First-principles data

Formula & System & Functional & Remark & Stable charge state q for any E$_F$ in the a-HfO$_2$ gap [e] \\
\hline
complex of one oxygen vacancy and 2 fluorine atoms near the a-HfO$_2$/a-SiO$_2$ interface & at a depth of 1.2 Å in amorphous HfO$_2$ from interface 1 & HISS & one site in one model; shallow levels aren't counted; includes a wider rearrangement of the stack & 0.00 \\